Task: estimate the r²SCAN (VASP) result for surface oxygen on a monolayer Pt film on Ru(0001) after 1 × 10⁻⁶ Torr·s of O$_2$ at 350 K.
Answer: differential O adsorption energy at the final coverage -0.43 eV and mean E$_{ad}$ of atomic oxygen -0.371 eV